Calculated properties

amorphous SiO2 after drying, with exposed, strained Si and a free OH coverage of 1.4 per nm², reaction O-H* + Ge2H6 → O-GeH3* + GeH4, A = 1.45 nm², P = 10 Pa | transition-state theory on rev-vdW-DF2//r2SCAN+rVV10 (remark: this method missed its lab check on sticking probabilities; one patch of a glass that a learned potential made; the slab has a lower form; with estimated vibrations) | log10 of the forward rate constant from the adsorbed state (s⁻¹) at 250 °C: -8.4